First-principles data

[r²SCAN] F at the coincidence interface of Ru(0001) with bcc Ta(110), substituting for Ru 0.4 Å from the interface plane, one solute atom per 0.76 nm², matched at 6:5 surface cells, rotated by 19.5°, Ta strained by 0.2% and -1.8% (remark: not checked against measurements; an idealized interface, with no sites tried inside the Ta; the solute relaxes over 1 Å off that site): segregation energy from a substitutional site in bulk Ru (negative if bound) = -2.09 eV
[r²SCAN] V solute at the (10-12)[1-210] symmetrical tilt grain boundary in hcp Ru, substituting for Ru 1.9 Å from the boundary plane, one solute atom per 0.69 nm² (remark: this method missed its lab check): segregation energy from a substitutional site in bulk Ru (negative if bound) = -0.20 eV
[r²SCAN] iron at the coincidence-lattice interface of ruthenium (0001) with the titanium-terminated (111) face of TiN, one solute atom per 1.01 nm², matched at 16:13 surface cells, rotated by 13.9°, TiN strained by 0.3% and 0.3% (remark: not checked against measurements; an idealized interface, with no sites tried inside the TiN): segregation energy from a substitutional site in bulk Ru (negative if bound) (most stable site) = -0.25 eV